Computed values

Crystal	System	Method	Remark	Energy relative to the bulk monoclinic (P21/c) phase and free H2O at 0 K [meV per cation]
a free-standing (001) film of 2 cation layers cut from tetragonal (P42/nmc) ZrO2	indexed on a 3.6 × 3.6 × 5.2 Å cell, with 2 H2O taken up on each face per 26 Å² cell	one-shot HSE06 on r2SCAN+rVV10 orbitals and geometries	not checked against measurements; it may have no barrier to the lower form; only metastable	195.1